Simulation summary

Formula  Space group  Functional  Remark  Net moment [μB per atom]
Sc₃LaSi₃  P2₁/c, no. 14  DFT-r2SCAN  the magnetic order is undecided  0.08
Ta₂YLaO₈  C2, no. 5  DFT-r2SCAN  -  0.00
GaMgAt₅  P3̄m1, no. 164  r2SCAN+rVV10  -  0.00
Nb₂Sr₃CS₄  Pm, no. 6  DFT-r2SCAN  -  0.00